Na₃InF₆ (sodium hexafluoroindate) [Fm-3m] was studied in SCAN, where its calculated minimum vertical band gap equals 5.640 eV. Within GFN1-xTB (tight binding), ordered Ge₀.₇₅Sn₀.₂₅ [P-4m2] is found to have a V/N of 26.2 Å³ per atom. Within DFT (PBEsol), Pb₃S₂Se [I4/mmm] ((001) plane strained biaxially by +1%) is found to have a calculated band gap of 0.22 eV. GeSc₂Se₂Te₂ [I-4m2] ((001) plane strained biaxially by -2%) was studied in r2SCAN meta-GGA, where its lattice constant a equals 5.667 angstrom, its c lattice constant equals 11.04 angstrom, its volumetric mass density equals 5.391 g cm⁻³, its average nearest-neighbor distance equals 2.776 angstrom, its shortest Te–neighbor distance in the first coordination shell equals 2.836 angstrom and its longest Te bond length in the first coordination shell equals 2.884 angstrom. Within EAM (force field), Co₂CuAl [P4/mmm] (remark: without LO-TO splitting) is found to have a highest-frequency Γ mode without LO–TO splitting of 307 cm-1. ZrGeO₄ (zirconium germanate) [P-4m2] was studied in r2SCAN meta-GGA, where its volumetric mass density equals 5.910 g cm⁻³, its average nearest-neighbor distance equals 1.944 angstrom, its lattice constant a equals 3.432 angstrom, its c lattice constant equals 5.436 angstrom and its average distance from the Ge site to its 4 nearest neighbors equals 1.908 angstrom. Na₂SrGeS₄ [I-42m] was studied in PBEsol+D3(BJ), where its calculated band gap equals 2.47 eV. When Na2SrGeS4 (trigonal) is measured, the band gap is 3.8 eV. Within DFT (PBEsol), a two-dimensional crystal of ordered W₀.₅Mo₀.₅Se₂ (ε_biax = -0.5% in plane) (remark: doubtful) is found to have a CBM effective mass of 0.66 m_e. TiNbSi₂ [Cmmm] ((001) plane strained biaxially by -1.2%) was studied in DFT (PBEsol) (remark: without LO-TO splitting), where its highest-frequency Γ mode without LO–TO splitting equals 383 cm-1. Within r2SCAN+D3(BJ), AuTeI [P21/c] is found to have a calculated minimum vertical band gap of 1.161 eV. In the lab, it shows an optical gap of 0.9 eV (approximate value, spectral reflectance). Within revPBE, Li2HfMoO6 [R3] (+1.6% biaxial strain in the (0001) plane, other dimensions held) is found to have a calculated band gap of 2.97 eV. Within PET-OMAD-S (machine-learned potential), LaSiGeTaO₈ [I-4m2] (biaxially strained by +1.5% in the (100) plane, cell otherwise fixed) is found to have an elastic strain energy of 7.687 meV/atom and a mean in-plane stress σ∥ (positive = tensile) of 6.323 GPa.